* FeB-type ZrGe: r2SCAN density 7.23 g/cm³, energy above competing phases -27 meV/atom, cohesive energy 5.66 eV/atom, states at Fermi level 0.17 per eV per atom
* BaGaPbH (P3m1): r2SCAN+rVV10 density 7.00 g/cm³, energy above competing phases 24 meV/atom, cohesive energy 3.25 eV/atom, states at Fermi level 0.00 per eV per atom
* L10 FePd (P4/mmm): r2SCAN density 9.84 g/cm³, energy above competing phases 3 meV/atom, cohesive energy 4.50 eV/atom, states at Fermi level 0.61 per eV per atom
* Mo5Sn (Cmcm), no spin: r2SCAN density 9.64 g/cm³, cohesive energy 5.16 eV/atom, states at Fermi level 0.537 per eV per atom